Relaxed structures from a DFT study of the reaction SiH2Cl* → SiHCl* + H* (decomposition of an adsorbed fragment; the group's H moves to a surface Si atom that is three or more bonds from its site, and its Si atom bonds to a surface Si atom that is two bonds from its site) at the two atoms of one dimer (Si-SiH2Cl and Si-Cl) on otherwise clean Si(001)-2×1, with one Ge atom just under the site

They can include metastable forms and reference structures, such as a clean host or a free molecule. Learned potentials proposed many of the starting structures, and made any amorphous part.

A slab (Cl2GeH34Si112), relaxed in r2SCAN+rVV10 with the first 64 atoms held:
149
Lattice="15.3748 0 0 0 15.3748 0 0 0 25" pbc="T T F"
H 1.922 0.789 6
H 5.766 0.789 6
H 9.609 0.789 6
H 13.453 0.789 6
H 1.922 3.055 6
H 5.766 3.055 6
H 9.609 3.055 6
H 13.453 3.055 6
H 1.922 4.633 6
H 5.766 4.633 6
H 9.609 4.633 6
H 13.453 4.633 6
H 1.922 6.899 6
H 5.766 6.899 6
H 9.609 6.899 6
H 13.453 6.899 6
H 1.922 8.476 6
H 5.766 8.476 6
H 9.609 8.476 6
H 13.453 8.476 6
H 1.922 10.742 6
H 5.766 10.742 6
H 9.609 10.742 6
H 13.453 10.742 6
H 1.922 12.32 6
H 5.766 12.32 6
H 9.609 12.32 6
H 13.453 12.32 6
H 1.922 14.586 6
H 5.766 14.586 6
H 9.609 14.586 6
H 13.453 14.586 6
Si 1.922 1.922 6.968
Si 5.766 1.922 6.968
Si 9.609 1.922 6.968
Si 13.453 1.922 6.968
Si 1.922 5.766 6.968
Si 5.766 5.766 6.968
Si 9.609 5.766 6.968
Si 13.453 5.766 6.968
Si 1.922 9.609 6.968
Si 5.766 9.609 6.968
Si 9.609 9.609 6.968
Si 13.453 9.609 6.968
Si 1.922 13.453 6.968
Si 5.766 13.453 6.968
Si 9.609 13.453 6.968
Si 13.453 13.453 6.968
Si 0 1.922 8.327
Si 3.844 1.922 8.327
Si 7.687 1.922 8.327
Si 11.531 1.922 8.327
Si 0 5.766 8.327
Si 3.844 5.766 8.327
Si 7.687 5.766 8.327
Si 11.531 5.766 8.327
Si 0 9.609 8.327
Si 3.844 9.609 8.327
Si 7.687 9.609 8.327
Si 11.531 9.609 8.327
Si 0 13.453 8.327
Si 3.844 13.453 8.327
Si 7.687 13.453 8.327
Si 11.531 13.453 8.327
Si 15.311 0.001 9.682
Si 3.902 3.845 9.687
Si 7.669 3.847 9.696
Si 15.344 3.844 9.689
Si 11.568 3.851 9.704
Si 3.855 7.682 9.677
Si 7.634 7.685 9.679
Si 11.572 7.675 9.668
Si 15.322 7.684 9.677
Si 3.9 11.539 9.671
Si 7.667 11.535 9.676
Si 11.606 11.541 9.668
Si 15.366 11.534 9.681
Si 3.869 15.372 9.697
Si 7.63 15.371 9.697
Si 11.53 15.369 9.701
Si 1.891 0.003 10.941
Si 1.942 3.845 10.94
Si 1.895 7.689 10.943
Si 9.61 7.655 10.909
Si 1.956 11.535 10.941
Si 9.648 11.557 10.905
Si 9.613 3.865 10.996
Si 9.568 15.349 10.994
Si 13.422 0.004 11.139
Si 5.732 7.676 11.118
Si 13.443 7.674 11.129
Si 13.49 11.537 11.127
Si 5.778 11.554 11.118
Si 5.791 3.842 11.152
Si 13.465 3.85 11.155
Si 5.749 15.366 11.168
Si 9.709 9.606 12.13
Si 1.914 1.925 12.269
Si 9.597 1.919 12.299
Si 1.901 5.766 12.267
Si 9.603 5.803 12.327
Si 1.943 9.613 12.269
Si 9.552 13.409 12.325
Si 1.918 13.456 12.268
Si 5.742 9.616 12.471
Si 13.503 9.607 12.509
Si 13.459 13.454 12.54
Si 5.763 1.924 12.571
Si 13.444 1.92 12.558
Si 5.72 5.773 12.55
Si 13.434 5.771 12.57
Si 5.776 13.438 12.588
Si 7.859 9.626 13.49
Si 11.463 9.613 13.692
Si 0.099 1.817 13.807
Si 7.788 1.811 13.838
Si 3.725 2.031 13.809
Si 11.419 2.024 13.827
Si 3.707 5.654 13.803
Si 11.397 5.723 13.831
Si 0.094 5.878 13.81
Si 0.126 9.501 13.797
Si 3.762 9.72 13.805
Si 3.73 13.344 13.806
Si 11.425 13.396 13.785
Si 0.105 13.562 13.806
Ge 7.724 5.872 13.926
Si 7.785 13.44 13.909
Si 0.978 3.848 14.545
Si 2.855 7.695 14.533
Si 0.995 11.532 14.537
Si 2.846 15.373 14.542
Si 10.499 0.012 14.566
Si 8.716 3.814 14.616
Si 10.842 7.732 14.944
Si 8.45 7.936 15.012
Si 8.399 11.367 14.976
Si 10.792 11.461 14.978
Si 0.621 0.002 15.265
Si 3.202 3.844 15.271
Si 10.938 3.862 15.253
Si 0.634 7.694 15.264
Si 3.219 11.53 15.266
Si 8.292 15.344 15.258
H 6.143 9.614 16.297
H 11.352 11.438 16.358
Si 7.628 9.651 16.459
Cl 11.62 7.83 16.869
Cl 8.038 9.681 18.48
